First-principles data

[DFT (LDA)] Ag2AlTe3 (Cc, monoclinic), (010) facet, 13.3 Å film: E_vac − EF = 5.51 eV
[DFT (LDA)] Ti2NbGe2 (P4/mbm, tetragonal), (100) facet, 10.2 Å film: E_vac − EF = 4.38 eV
[DFT-PBEsol] Rb4Hg2O (C2/m, monoclinic), (110) facet, 8.2 Å film: E_vac − EF = 1.91 eV
[optB88-vdW] HfTaSe2Te2 (P2/m, monoclinic), 2D form, 2 layers: E_vac − EF = 4.75 eV
[DFT-PBEsol] β-Nb2C (P-31m), (10-10) surface, 10.9 Å film: E_vac − EF = 3.66 eV
[DFT (LDA)] Ir4Co, film with its surfaces parallel to the (0001) planes, about 11 Å thick ({111} on the underlying cubic axes), with Ru for the outermost Ir: E_vac − EF = 5.45 eV
[DFT (r2SCAN)] Mn3Rh2Pt (P-3m1, trigonal), (10-10) facet, 11.1 Å film: E_vac − EF = 4.28 eV
[DFT (r2SCAN)] IrPd5 (P-6m2, hexagonal), (11-20) facet, 5.5 Å film: E_vac − EF = 5.01 eV
[hybrid DFT (HSE06)] TaWO4, (100) film, about 8 Å thick ({001} on the underlying tetragonal axes), with Nb for the outermost Ta (remark: doubtful: this k-mesh is coarse for a metal): E_vac − EF = 3.17 eV
[DFT (LDA)] Mg4Ag5Bi (P4/mmm, tetragonal), (110) facet, 7.1 Å film: E_vac − EF = 3.97 eV
[optPBE-vdW] Co2PtCu2 (Immm, orthorhombic), (110) facet, 6.3 Å film: E_vac − EF = 5.23 eV
[DFT (r2SCAN)] Ti5Ru4Ga (P4/mmm), (110) surface, 8.7 Å film: E_vac − EF = 4.63 eV
[DFT (r2SCAN)] UCuPO (P4/nmm, tetragonal), (100) facet, 7.4 Å film: E_vac − EF = 3.70 eV
[HSE12s+SOC] TaWGe2Si2 (P4/mmm, tetragonal), (110) facet, 9.3 Å film: E_vac − EF = 4.39 eV
[DFT-PBEsol] PdGeS3, Fe_Pd in a sheet, 1 in 4: E_vac − EF = 5.13 eV
[optB88-vdW] HfZrRuRh (F-43m, cubic), (110) facet, 4.6 Å film: E_vac − EF = 4.32 eV
[DFT (r2SCAN)] SrTl (Pm-3m, cubic), (110) facet, 17.0 Å film: E_vac − EF = 2.94 eV
[DFT-PBEsol] Ti2TaNbC4 (P4mm, tetragonal), (110) facet, 8.8 Å film: E_vac − EF = 3.94 eV
[DFT (r2SCAN)] Sc3RhCu2, film with its surfaces parallel to the (10-10) planes, about 8 Å thick ({211} on the underlying cubic axes), with Au for the outermost Cu: E_vac − EF = 3.53 eV
[DFT-PBEsol] Sc5AuAl4 (P4/mmm, tetragonal), (110) facet, 4.8 Å film: E_vac − EF = 3.36 eV
[r2SCAN+SOC] Rh4CuAl5 (P4/mmm), (101) surface, 11.6 Å film: E_vac − EF = 3.92 eV
[hybrid DFT (HSE06)] BaSrPtSi, (11-20) film, about 11 Å thick (on the ordered crystal's own axes), with Ca for the outermost Ba: E_vac − EF = 3.02 eV
[DFT (r2SCAN)] MgGa3 (Pm-3m, cubic), (111) facet, 11.9 Å film (remark: doubtful): E_vac − EF = 3.93 eV
[DFT (LDA)] Au6Zn8Ga (R-3, rhombohedral), (10-11) facet, 11.9 Å film (remark: doubtful: the cells may differ in a second way, such as a distortion that only some of them made, so their differences needn't come from the stated change): E_vac − EF = 4.92 eV